[r2SCAN] CuAu8In7Se16 (space group P2): calculated band gap Eg = 0.34 eV
[r2SCAN] NaBa7Sr16Fe16N32 (space group Pm): calculated band gap Eg = 0.00 eV